DFT results

[DFT (PBE)] ordered Ba0.5Sr0.5Hf0.75Zr0.25O3 [P-1, #2]: formation energy referenced to the Cmcm phases of BaSrHf2O6 and BaSrZr2O6 = 0.245 meV/atom